α-cristobalite SiO2(101) with a single-silanol density of 4.9 nm⁻², reaction O-Sn(NMe2)3* + H2S → O-Sn(NMe2)2(SH)* + HNMe2 (co-reactant's ligand exchange; following O-H* + Sn(NMe2)4 → O-Sn(NMe2)3* + HNMe2; the grafted Sn is bonded to one O of the surface), periodic cell with a 1.63 nm² cross section; transition-state theory on rev-vdW-DF2//r2SCAN+rVV10 (remark: r2SCAN+rVV10 missed its lab check on barriers); log10 of the rate of crossing the barrier in s⁻¹ (from the gas at 1 Torr, per free site, 100 °C): 3.8; log10 of the rate of crossing the barrier in s⁻¹ (from the gas at 1 Torr, per free site, 200 °C): 3.3; log10 of the rate of crossing the barrier in s⁻¹ (from the gas at 1 Torr, per free site, 300 °C): 3.0; log10 of the rate of crossing the barrier in s⁻¹ (from the gas at 1 Torr, per free site, 400 °C): 2.7; log10 of the rate constant of crossing the barrier in s⁻¹ (from an intermediate, 100 °C): 10.0; log10 of the rate constant of crossing the barrier in s⁻¹ (from an intermediate, 200 °C): 10.6